First-principles data

Bi5ScO9 (bismuth scandium oxide) in No. 8 by HSE => calculated band gap 2.31 eV
chalcopyrite MgSnAs2 in I-42d by r2SCAN+rVV10 => volume 27.4 Å³/atom
Sm-Co-Ga compound Sm2Co2Ga in No. 71 by GGA-PBEsol => energy to lift an f electron into the empty bands, in the Hubbard-I limit 5.0 eV
Pb4SnSe5 in R-3m by r2SCAN+rVV10 => formation energy -0.62 eV/atom